Computed values

## WSnO₄ (Pnna, #52), [001]–[100] shear strain: +4.5%
HSEsol results
calculated Eg^dir: 2.260 eV
experiment: unstrained WSnO4 (β, P213): optical gap 2.91 eV (powder, microcubes)

## BiSeCl (P21/m)
HSE06+D3(BJ) results
photon energy at which the absorption coefficient reaches 10 μm⁻¹: 3.183 eV
reflectance (589 nm): 24.71 %
refractive index at a wavelength of 589 nm: 2.977
589 nm extinction coefficient: 0.000
refractive index at a wavelength of 193 nm: 1.016
193 nm extinction coefficient: 2.408